rev-vdW-DF2 run on monoclinic W2Se3Te in Pm, free-standing 2D crystal, 2 layers finished: electronic DOS in a window of about ±0.2 eV centered on the Fermi energy = 0.171 states/eV per atom